At the r2SCAN on r2SCAN+rVV10 geometries level, a surface Ir atom (bonded to 9 Ir, and to C of the adsorbate; 0.2 Å above the adsorbate-free surface's top heavy atom; one of 2 alike) beside reacted GaEt3 (split into C2H5Ga (on Ir) and 2 × C2H5 (on Ir)) on bare Ir(111) (coverage 0.98 per nm²) (remark: other products may be lower) shows an initial-state Bader charge of Ir (no core hole) of 0.07 e and a final-state partial charge on Ir from Bader analysis, including the charge of the core hole of -0.11 e. According to ωB97M-V//ωB97X-D3(BJ), the gas-phase ligand exchange ScBr3 + TiCl4 → ScBr2Cl + TiBrCl3 (remark: not checked against measurements) has an enthalpy of reaction at 298 K of 1.1 kJ mol⁻¹, a ΔG_r at 1 bar and 100 °C of -6.9 kJ mol⁻¹, a ΔG_r at 1 bar and 200 °C of -8.9 kJ mol⁻¹, a ΔG_r at 1 bar and 300 °C of -11.0 kJ mol⁻¹ and a ΔG_r at 1 bar and 400 °C of -13.0 kJ mol⁻¹. At the PBEsol level, Zn substituting for Ir at the Σ3 (111)[1-10] symmetric tilt grain boundary in CsCl-type IrAl (one solute atom per 0.62 nm²) (remark: not checked against measurements) shows a min E_seg vs. substitutional solute in bulk IrAl (E_seg < 0: segregation favored) of -1.16 eV. According to PBEsol ΔSCF on HSE06 geometries, an O atom (bonded to 1 Ga at 1.85 Å, 1 Zn at 2.01 Å and 1 In at 2.13 Å; 3.1 Å from the defect's centre; 4.5 Å into the amorphous InGaZnO4 from the interface) at an O vacancy with added F (charge +1; 1.9 Å into the amorphous InGaZnO4 from the interface) in a stack of amorphous InGaZnO4 capped with amorphous SiO2 (model no. 2) (remark: atoms' shifts narrowly missed their lab check; one small model of the interface) has a defect-induced shift in the O 1s binding energy of the same atom of 0.50 eV, an initial-state part of the defect-induced O 1s BE shift (same atom, with vs. without the defect) of 0.44 eV and a final-state component of the O 1s CLS vs. the same atom in the defect-free cell of 0.06 eV. At the r2SCAN level, an O atom (bonded to 2 In and 2 Zn; 3.95 Å from the defect) at an O vacancy (charge +2; the missing O was bonded to 1 In and 3 Zn; nearest metals Zn at 1.6 Å, Zn at 2.2 Å, Zn at 2.2 Å, In at 3.2 Å and In at 3.3 Å) in amorphous ternary oxide containing indium and zinc in a mole ratio of 1 to 2 (remark: not checked against measurements; a learned potential made the glass; includes a lasting rearrangement of the glass; without the cell's charged background, about 0.2 eV higher per unit of positive charge; with the core hole its sign may differ) shows an initial-state oxygen 1s core-electron binding energy minus its mean value in the film without defects of 0.10 eV and a ΔE_B(O 1s, initial state) with respect to the same site in the defect-free cell of -0.28 eV. According to ωB97M-V/C-PCM//B3LYP-D4, the aqueous cleavage of the Ge-Ge bond of GeH(OH)2-GeH3 (a cluster model of germanium) by NH2O⁻ (3 further explicit waters, etchant at 1 mol/L, associative path) (remark: this method missed its lab check) has a ΔG_RC relative to isolated reactants (T = 25 °C) of -11.9 kJ mol⁻¹, a ΔG(INT1, adduct) at 25 °C relative to separated reactants of -2.5 kJ mol⁻¹, a ΔG_TS2 (Ge-Ge breaking, T = 25 °C, relative to the free reactants) of 43.3 kJ mol⁻¹, a G(INT2) − G(separated reactants) at 25 °C (bond broken, new group on the center) of 26.8 kJ mol⁻¹, a ΔG(separated reactants → H-transfer TS3) at 25 °C of 50.0 kJ mol⁻¹ and a Gibbs free energy of the product complex relative to the separated reactants at 25 °C of -5.4 kJ mol⁻¹. At the PBEsol level, the band of the rock of NH2 bonded to Si (mixed with the Si-N stretch of NH2 bonded to Si; motion of the slab's own bonds; the lower in wavenumber of 2 such; one mode per cell) at the reacting site after the step N-H* + N-Hf(NH2)3* → (N)2Hf(NH2)2* + NH3 (earlier: HfCl4 binds at N-H and loses Cl as HCl, then NH3 replaces the grafted group's Cl with NH2, releasing HCl (three times)) on β-Si3N4(0001) covered with NH2 (6.0 nm⁻²) and NH (6.0 nm⁻²) (cell area 1.5 nm²) (remark: not checked against measurements; the product may have lower forms; less sure, as it couples to atoms that were held) shows an IR intensity per cell from the dynamic dipole normal to the surface of 24 km/mol. According to LAK on r2SCAN geometries, an O atom (bonded to 2 In, 1 Ga and 1 Zn; 3.14 Å from the defect) at an O vacancy holding two H (charge 0; as two H on metals; the missing O was bonded to 1 In, 1 Ga and 2 Zn; nearest metals Zn at 1.9 Å, Zn at 2.0 Å, In at 2.2 Å, Ga at 2.3 Å and Ga at 3.6 Å) in non-crystalline In–Ga–Zn oxide with [In]:[Ga]:[Zn] = 1:4:1 (remark: such values missed their lab check; a learned potential made the glass; includes a lasting rearrangement of the glass) has a C_Q (e²qQ/h) of ¹⁷O of -2.49 MHz. At the LDA level, ZrO2 in the polar orthorhombic phase (space group Pca2_1, No. 29) with uncompensated V_O on 3.12% of O sites (in-plane lattice fixed to that of the (001)-oriented polar phase under 0% biaxial strain, own lowest-energy orientation, Zr32O62 supercell) (remark: not checked against measurements) shows an energy referenced to the polar Pca21 film of 0.1 meV per formula unit. At the r2SCAN+rVV10 level, the reaction AsH3(g) → AsH2* + H* (dissociative adsorption; AsH2 goes to the Al rest atom and H to the Al adatom) at an adatom and the nearest rest atom (bare Al and bare Al) on clean AlN(0001)-(2×2) surface with Al adatoms (1.00 nm² supercell) shows a TS bond length of the new As-Al bond of 2.49 Å, a TS bond length of the new H-Al bond of 2.14 Å, a TS bond length of the scissile As-H bond of 1.70 Å and a lower bound on the imaginary barrier frequency ω‡ of 768 1/cm. According to B2GP-PLYP-D3(BJ)//ωB97X-D3(BJ), the gas-phase ion-pair formation e⁻ + Y(NH2)(NMe2)2 → Y(NMe2)2⁺ + NH2⁻ + e⁻ (remark: not checked against measurements) has a thermochemical threshold at 0 K of 8.64 eV. According to DLPNO-CCSD(T)/CBS//B3LYP-D4 plus ωB97M-V/SMD solvation, the aqueous cleavage of the Si-O bond of Si(NH2)(OH)2-OSiH3 (a cluster model of silicon oxynitride) by HO2⁻ (keeping its O-O bond) (3 added explicit waters, c(etchant) = 1 mol/L, along the associative path) (remark: this method missed its lab check; the change with temperature is unreliable) has a log10 of the per-bond transition state theory rate in s⁻¹ at 80 °C in 1 M etchant of 4.4. At the HSE06 on r2SCAN geometries level, a Zn atom (bonded to 5 O; 3.81 Å from the defect) at an O vacancy holding one H (charge +1; as H on metal; the missing O was bonded to 3 In; nearest metals In at 2.1 Å, In at 2.3 Å, In at 2.5 Å, Zn at 3.4 Å and In at 3.5 Å) in non-crystalline In–Ga–Zn oxide with [In]:[Ga]:[Zn] = 5:1:6 (remark: such values missed their lab check; a learned potential made the glass) shows a nuclear quadrupole coupling constant C_Q of ⁶⁷Zn of -25.0 MHz. According to optB86b-vdW on r2SCAN geometries, interstitial Nb in W2C in P-31m (remark: not checked against measurements; it pushes an atom of W off its site) has a heat of solution of Nb from bulk niobium of 5.17 eV. According to rev-vdW-DF2, CFO adsorbed on Rh(100) (remark: this method missed its lab check) has a formation energy ΔE_f with respect to gaseous H2O, CH4, HF and H2 of 1.23 eV. At the r2SCAN level, antipolar orthorhombic (Pbca) Hf0.5Zr0.5O2 with Gd on 12.5% of the cation sites and F on 6.25% of the anion sites (stress-free, one quasi-random Hf14Zr14Gd4O60F4 cell) (remark: not checked against measurements) shows a shortest lattice parameter of the pseudocubic cell of 5.087 Å, a middle pseudocubic lattice parameter of 5.146 Å and a length of the longest pseudocubic cell edge of 5.287 Å. According to DD-PBE0 on HSE06 geometries, the complex formed by substitutional gallium on the zirconium site and substitutional niobium on the zirconium site in monoclinic ZrO2 in P2_1/c (charge -1, spin 1/2, about C1 symmetry, nucleus: Nb with 7 O at 1.99 to 2.28 Å, part of the defect and with the most spin) (remark: transition-metal guests' couplings missed their lab check; much of the isotropic part may be the PAW potential's error; the PAW potential put a test molecule's isotropic part far off; the orbital term is left out, and may be large) has a ⁹³Nb isotropic hyperfine coupling constant of -223 MHz. According to PBEsol, the band of the bend of OH bonded to Si (mixed with the Si-O stretch of OH bonded to Si; motion of the slab's own bonds; the 3rd highest in wavenumber of 3 such; one mode per cell) at the reacting site after the step Hf-O-H* + ZnEt2 → Hf-O-ZnEt* + C2H6 (earlier: HfCl4 binds at O-H and loses Cl as HCl, then H2O replaces the grafted group's Cl with OH, releasing HCl (three times)) on α-cristobalite SiO2(101) surface with 4.9 single silanol groups per nm² (cell area 1.6 nm²) (remark: such values missed their lab check in r2SCAN+rVV10; another conformer than in r2SCAN+rVV10; the product may have lower forms) has an ω_harm of 884 1/cm. According to r2SCAN+rVV10, an orthorhombic (Pca2_1) HfO2(001) ferroelectric capacitor with Ti-terminated TiN(111) electrodes at zero bias (8 cation planes thick, rock-salt TiN strained to fit the film, abrupt single-domain model, polarization counted from cubic fluorite, with 1/2 O added and 1/2 H added for each outermost cation at its top interface, polarized toward the top interface) (remark: not checked against measurements) has a polarisation perpendicular to the film for its central atomic structure at E = 0, relative to Fm-3m fluorite of 54.1 μC cm⁻², an electric displacement at the centre of the film of 54.2 μC cm⁻², a strain normal to the interface at the film's mid-thickness, taking bulk with the same in-plane lattice as zero of -0.1 % and a mean cation–anion relative polar displacement along the plane normal in the bulk of 0.29 Å. At the r2SCAN ΔSCF on r2SCAN+rVV10 geometries level, a C atom (bonded to O and Mo; one of 6 alike) of intact adsorbed Mo(CO)6 on hydroxylated (-111) facet of m-HfO2 bearing 2.3 terminal and 2.3 bridging OH groups plus 2.3 adsorbed H2O per nm² (adsorption density 0.76 nm⁻²) (remark: not checked against measurements; less sure, as electrons probably drifted into a level that the hole pulls down) shows a core-level C 1s binding-energy shift relative to C bonded to O and Mo in gaseous hexacarbonylmolybdenum of -0.46 eV and a final-state (screening) part of the C 1s shift (relative to C bonded to O and Mo in gaseous hexacarbonylmolybdenum) of -0.84 eV. At the PBEsol level, F diffusion along the coincidence interface of Rh(111) with TiN(001) (16:11 coincidence cell, rotation angle 4.3°, TiN strained by 2.4% and -0.8%) (remark: the same calculation in r2SCAN missed its lab check; an idealized interface) shows a substitutional fluorine energy relative to the most stable fluorine state there of 0.00 eV, an energy of the F–vacancy pair on the Rh lattice sites above the F ground-state configuration there of 0.41 eV and a ΔE(F_i) relative to the most stable F state there of 1.44 eV. At the r2SCAN+rVV10 level, the ligand transfer O* + CH3COCl → O-CO(CH3)* + Cl*, which hands Cl to a top Mg atom (originally bonded to 5 O) on MgO(100) at zero adsorbate coverage (1.41 nm² surface cell) (remark: not checked against measurements) shows a ΔE‡ relative to the adsorbed state of 0.10 eV, a transition-state energy relative to the separated reactants of -0.46 eV, a barrier height for the reverse reaction of 1.02 eV and an overall barrier (largest rise from any state to a later one) of 0.10 eV. At the PBEsol on HSE06 geometries level, the complex formed by substitutional arsenic on the nitrogen site and substitutional lithium on the gallium site in GaN (charge +1, spin 1/2, about C1 symmetry, nucleus: As with 1 N at 2.01 Å, 1 Li at 2.32 Å and 2 Ga at 2.41 to 2.46 Å, part of the defect and with the most spin) (remark: a lower, rearranged state exists) shows a ⁷⁵As nuclear quadrupole coupling constant of -216 MHz and a Voronoi spin population of the atom of 0.338 electrons. At the RPBE//r2SCAN+rVV10 level, the etch step (*Ge)(*GeH)2GeH + Br(g) → (*Ge)(*GeH)2Ge• + HBr(g) (Br• taking H) on H-Ge(110) surface with each top Ge atom singly terminated (1.36 nm² surface cell) (remark: r2SCAN+rVV10 missed its lab check on barriers; a barrierless path may exist; a higher saddle may lie on the way; a lower path may exist; other bonds change too; semilocal DFT tends to lower or remove radicals' barriers; the etchant has already bound at the start; the saddle covers only a later part of the step; the saddle may be that of another motion; without the halogen atom's spin-orbit coupling) shows a transition-state energy relative to the separated reactants of -0.54 eV. At the CCSD(T)//ωB97X-D3(BJ) level, gaseous InCl(OtBu) (name: (tert-butoxo)chloroindium) (remark: not checked against measurements; the ion is at best metastable) shows an adiabatic IP of 7.41 eV. At the LAK ΔSCF on r2SCAN geometries level, an O atom (neighbours Zn at 2.02 Å (which has 4 O), In at 2.10 Å (5 O), In at 2.14 Å (4 O), In at 2.19 Å (6 O)) in amorphous ternary oxide containing indium and zinc in a mole ratio of 2 to 1 (quenched structure 6, no defects) (remark: not checked against measurements; a learned potential made the glass) shows a ΔBE(O 1s) relative to the O mean in the defect-free film of 0.47 eV. According to RPBE, Mg diffusion in bulk Mo (remark: the same calculation in r2SCAN missed its lab check) has a migration barrier of the Mg_Mo–V_Mo complex of 1.25 eV. At the LC-ωPBE-D3(BJ)/SMD//B3LYP-D4 level, the aqueous cleavage of the Zr-O bond of Zr(OSiH3)2(OH)-OSiH3 (a cluster model of a silicate of Zr) by H2O2 (keeping its O-O bond) (3 further explicit waters, etchant at 1 mol/L, a path on which the metal first binds the new group) (remark: this method missed its lab check; the change with temperature is unreliable; the metal has fewer neighbors than in many solids, so may react far more easily than its film; the metal may hold too few waters; ωB97M-V's barriers on metals are below measured ones; forms with a further bridge, which can be much lower, were left out) shows a log10 of the per-bond transition state theory rate in s⁻¹ at 80 °C in 1 M etchant of 7.3. According to LDA, Hf0.5Zr0.5O2:(Sc,H) in the polar Pca2₁ phase, 3.12% cation-site Sc and 1.56% anion-site H (fully relaxed, one Zr16Hf15ScO63H SQS, uniform shift-across (SA) switching path through Pbcm, O passing through the cation planes) (remark: the same calculation in r2SCAN+rVV10 missed its lab check; real films switch at far lower fields) has a forward intrinsic coercive field (maximum-slope estimate from the switching path) of 15.9 MV/cm and an intrinsic switching field from the maximum slope of the energy path, backward of 15.9 MV/cm. According to r2SCAN, Si2N2O in Cmc2_1 (sinoite structure, c < b < a convention, loaded in tension along [100], lateral stresses free to relax) has a bond distance r_Si–O (bond with the largest elongation, ε_tensile = 0%) of 1.625 Å, a bond distance r_Si–O (bond with the largest elongation, ε_tensile = 1%) of 1.630 Å, a bond distance r_Si–O (bond with the largest elongation, ε_tensile = 2.5%) of 1.638 Å, a bond distance r_Si–O (bond with the largest elongation, ε_tensile = 5%) of 1.653 Å, a bond distance r_Si–O (bond with the largest elongation, ε_tensile = 7.5%) of 1.669 Å and a bond distance r_Si–O (bond with the largest elongation, ε_tensile = 10%) of 1.687 Å. At the r2SCAN with semicore states level, an O atom (bonded to 3 Ga at 1.78 to 1.93 Å) in non-crystalline Ga2O3 (quenched structure 6, no defects) (remark: such values missed their lab check; a learned potential made the glass) shows a C_Q (e²qQ/h) of ¹⁷O of 5.66 MHz. According to harmonic transition-state theory on RPBE//rev-vdW-DF2, the reaction N2H4* → NH2NH* + H* on Ru(10-15) precovered with 1.8 acac per nm² (1.69 nm² cell, acac: acetylacetonate) (remark: any barrier to entering the layer is left out) has a common logarithm of the reaction probability per surface collision from the gas phase at 300 °C, layer blocking not included of -1.4.